Simulation summary

When Ru2HfAl (P4/mmm, No. 123) is calculated with r2SCAN meta-GGA, the field gradient Vzz (Ru) is -2.14 ×10²¹ V/m², the field gradient's asymmetry (Ru) is 0.00, the quadrupole coupling size (Ru) is 23.8 MHz, the highest NQR line (Ru) is 7.15 MHz, the field gradient Vzz (Hf) is -0.82 ×10²¹ V/m² and the field gradient's asymmetry (Hf) is 0.00.

When Pt2HfGa (P6_3/mmc, No. 194) is calculated with r2SCAN meta-GGA, the field gradient Vzz (Hf) is -16.3 ×10²¹ V/m², the field gradient's asymmetry (Hf) is 0.00, the quadrupole coupling size (Hf) is 1328 MHz, the highest NQR line (Hf) is 285 MHz, the field gradient Vzz (Ga) is 11.4 ×10²¹ V/m² and the field gradient's asymmetry (Ga) is 0.00.

When Li2MnRuO6 (C2, No. 5) is calculated with r2SCAN+U, the field gradient Vzz (Mn) is -2.96 ×10²¹ V/m², the field gradient's asymmetry (Mn) is 0.29, the quadrupole coupling size (Mn) is 23.6 MHz, the highest NQR line (Mn) is 6.97 MHz, the field gradient Vzz (Ru) is -11.2 ×10²¹ V/m² and the field gradient's asymmetry (Ru) is 0.09.

When SmIr2B2 (Fddd, No. 70) is calculated with r2SCAN meta-GGA, the field gradient Vzz (B) is 1.29 ×10²¹ V/m², the field gradient's asymmetry (B) is 0.98, the quadrupole coupling size (B) is 1.26 MHz and the highest NQR line (B) is 0.726 MHz.

When CuNiFe4O8 (C2/m) is calculated with r2SCAN+U, the field gradient Vzz (Cu) is -18.8 ×10²¹ V/m², the field gradient's asymmetry (Cu) is 0.04, the quadrupole coupling size (Cu) is 99.8 MHz, the highest NQR line (Cu) is 49.9 MHz, the field gradient Vzz (Ni) is 2.43 ×10²¹ V/m² and the field gradient's asymmetry (Ni) is 0.05.

When AgTi2S4 (C2/m) is calculated with r2SCAN meta-GGA, the field gradient Vzz (Ag) is -2.98 ×10²¹ V/m², the field gradient's asymmetry (Ag) is 0.81, the field gradient Vzz (Ti) is -1.61 ×10²¹ V/m², the field gradient's asymmetry (Ti) is 0.05, the quadrupole coupling size (Ti) is 9.59 MHz and the highest NQR line (Ti) is 2.05 MHz.

When Ag3Cd2PuO6 (C2/m, No. 12) is calculated with r2SCAN+U, the field gradient Vzz (Cd) is 5.46 ×10²¹ V/m² and the field gradient's asymmetry (Cd) is 0.02.

We ran r2SCAN meta-GGA on Sc2Mo4Ga3C3 (C2/c, No. 15) and found that its field gradient Vzz (Sc) is -1.06 ×10²¹ V/m², its field gradient's asymmetry (Sc) is 0.83, its quadrupole coupling size (Sc) is 5.63 MHz and its highest NQR line (Sc) is 1.12 MHz.

When 1T-Nb2CS2 (P-3m1, No. 164) is calculated with r2SCAN+rVV10, the field gradient Vzz (Nb) is -2.95 ×10²¹ V/m², the field gradient's asymmetry (Nb) is 0.00, the quadrupole coupling size (Nb) is 22.8 MHz, the highest NQR line (Nb) is 3.80 MHz, the field gradient Vzz (C) is 0.20 ×10²¹ V/m² and the field gradient's asymmetry (C) is 0.00.

We ran r2SCAN meta-GGA on Sr3PdGa3 (C2/m, No. 12) and found that its field gradient Vzz (Pd) is 5.72 ×10²¹ V/m², its field gradient's asymmetry (Pd) is 0.38, its quadrupole coupling size (Pd) is 91.3 MHz and its highest NQR line (Pd) is 26.6 MHz.

We ran r2SCAN+rVV10 on HgCd2Te3 (Cmc21) and found that its field gradient Vzz (Cd) is 0.118 ×10²¹ V/m² and its field gradient's asymmetry (Cd) is 0.46.

We ran r2SCAN meta-GGA on TiWMn2 (P4/mmm, No. 123) and found that its field gradient Vzz (Ti) is 0.52 ×10²¹ V/m², its field gradient's asymmetry (Ti) is 0.00, its quadrupole coupling size (Ti) is 3.10 MHz, its highest NQR line (Ti) is 0.664 MHz, its field gradient Vzz (W) is -2.18 ×10²¹ V/m² and its field gradient's asymmetry (W) is 0.00.